Computed values

InAlSSe (space group Pm) by rev-vdW-DF2 => harmonic average of the effective mass of holes over crystal directions 0.321 m₀
SrH$_{2}$PbO$_{2}$BrCl (space group Cm), +1% [100] uniaxial strain by GGA-PBEsol => calculated E$_{g}$ (direct) 3.266 eV
CuSc$_{3}$N$_{2}$S$_{2}$ (space group P-4m2), in the CuIn$_{3}$N$_{2}$S$_{2}$ lattice by GGA-PBEsol (remark: without LO-TO splitting) => highest Γ-point phonon frequency 534 cm^-1
Cd$_{3}$ZnSe$_{2}$Te$_{2}$ (space group P3m1) by vdW-DF2 => arithmetic mean of the Voigt and Reuss shear moduli 12.69 GPa, Hill Young's modulus E$_{H}$ 33.86 GPa, c$_{11}$ 51.31 GPa, c$_{12}$ 27.90 GPa, c$_{13}$ 21.37 GPa, c$_{33}$ 63.54 GPa
Sn$_{2}$In$_{2}$Te$_{5}$ (space group Cm) by r²SCAN => average volume per atom 33 Å3/atom
MnFe$_{2}$Pt (space group I4/mmm) by GGA-PBEsol (remark: not the ground state) => net magnetic moment μ 2.2 Bohr magnetons per atom
In$_{5}$B$_{2}$AsSb$_{6}$ (space group R3m) by PET-OMAD-S (machine-learned potential) => formation energy per atom 0.2 eV/atom
Ge$_{2}$BiSbSe$_{5}$ (space group Cm) by r²SCAN => calculated band gap 0.2 eV
Ga$_{2}$AlNSb$_{2}$ (space group Imm2) by r²SCAN => softest optical mode frequency at q = 0 (negative if unstable) 50.75 cm^-1
TiVW$_{2}$N$_{4}$ (space group Amm2) by r²SCAN => electron-phonon interaction constant lambda 0.225, electronic mean free path at room temperature 9.512 nm
Ni$_{2}$AuCu (space group Cmmm) by PET-OMat-S (machine-learned potential) => formation energy per atom 0.1 eV/atom
Y2MoNbSi2 (space group P-4m2) by r²SCAN (remark: doubtful: two programs disagree under PBEsol) => average DOS within approximately ±0.2 eV of the Fermi level 0.419 states/eV per atom
Ge$_{2}$C (space group I-4m2) by GFN1-xTB (tight binding) => average volume per atom 16 Å3/atom
LaPtBiO$_{6}$ (space group P312) by GGA-PBEsol => softest optical mode frequency at q = 0 (negative if unstable) 91.04 cm^-1, mean electronic dielectric constant ε$_{∞}$ 6.689, isotropically averaged refractive index n(λ → ∞) 2.586, linear birefringence (e-ray index minus o-ray index) -0.572
ZrPtS2Te2 (space group P3m1) by rev-vdW-DF2 => B$_{0}$ 32 GPa
PdAgO2 (space group P63/mmc) by r²SCAN => unit-cell parameter a 3.158 Å, cell parameter along the c axis 12.46 Å, volumetric mass density 7.598 g cm⁻³, average nearest-neighbor distance 2.091 Å